Calculations on freestanding monolayer 2H-MoS2 under 2% biaxial tension with one S vacancy with rev-vdW-DF2 (remark: not checked against measurements) yield a formation energy when neutral (from α-S) of 3.09 eV, a formation energy when neutral (Mo-rich) of 1.77 eV and a formation energy when neutral (S-rich) of 3.09 eV.